When Zr6RuSe2 in P-62m is calculated with PBEsol+DMFT, the theoretical band gap Eg is 0.00 eV.
We ran PBEsol on the (110) surface of Zr4CoPt in P4/mcc (9.1 Å film) and found that its theoretical band gap Eg is 0.00 eV.
When the (112̄0) surface plane of Cd₃MgS₃Se in P3m1 (8.3 Å thick layer) is calculated with r2SCAN, the ionization energy is 6.32 eV.
We ran PBEsol on Ni at the Pt position in Ba₂Ga₄PtZn₃ in P4̄m2 (substitution level 1/4) and found that its electronic density of states near the Fermi level (within about 0.4 eV) is 0.514 states/eV per atom.
When As at the Al position (12-fold site) in Al₈Fe₅ in I4̄3m (substitution level 1/16) is calculated with r2SCAN, the electronic density of states near the Fermi level (within about 0.4 eV) is 0.363 states/eV per atom, the spin polarization near EF is -20.44 %, the total magnetic moment per cell is 18.01 Bohr magnetons and the maximum atom-resolved spin moment is 2.357 Bohr magnetons.
We ran BEEF-vdW on B at the O position in hexagonal zirconium monoxide (substitution level 1/18) and found that its electronic density of states near the Fermi level (within about 0.4 eV) is 0.208 states/eV per atom.
When the (110) surface of In2PBi in I-42d (6.7 Å film) is calculated with PBEsol, the ionization energy is 4.55 eV.
When a neutral Se-on-Pt antisite (site 1 of 4) in Pt₄S₃Se₇Ti in P3m1 (45 atoms per supercell) is calculated with GFN1-xTB (tight binding) (remark: doubtful: the average over energy may be far from the value at the Fermi level itself, and can even change the other way), the electronic density of states near the Fermi level (within about 0.4 eV) is 0.505 states/eV per atom.
When the (110) surface plane of Fe₄MnNi₅ in P4/m (11.7 Å thick layer) is calculated with r2SCAN, the net magnetic moment μ is 1.93 μ_B/atom.
We ran vdW-DF2 on Ag₆Al in C2/m (remark: doubtful: it includes the strain energy of another functional's geometry) and found that its formation enthalpy is 0.10 eV atom⁻¹.
We ran mBEEF on a neutral vacancy on the La sublattice (site 2 of 2) in La₂O₆PbSn in R3 (40 atoms per supercell) and found that its theoretical largest energy gap near the Fermi level is 1.989 eV and its theoretical HOMO-LUMO gap is 0.000 eV.
We ran PET-MAD-S 1.6 (machine-learned potential) on Al4B4P2Sb5As in P1 and found that its isotropic aggregate VP is 5.419 km/s, its polycrystalline shear wave velocity is 3.152 km/s and its Debye temperature derived from elastic moduli is 379.9 K.
We ran HISS on the (001) surface of LaSbO4 in C2/c (6.1 Å film) and found that its electron affinity is 2.68 eV.
When a neutral Nb-on-Ti antisite (site 1 of 3) in NbSi₆Ti₅ in Immm (24-atom cell, chemical potentials of the pure elements) is calculated with MACE-MPA-0 (machine-learned potential), the E_form is 0.21 eV.
We ran PBEsol+DMFT on inverse Heusler CoFe₂Ge and found that its largest paramagnetic-state d-shell local moment at long times is 2.489 Bohr magnetons and its largest equal-time local magnetic moment of any d shell is 2.707 Bohr magnetons.
We ran HSE06 on HgMgSe₂ in I4̄2d and found that its V/N is 27.8 Å3/atom.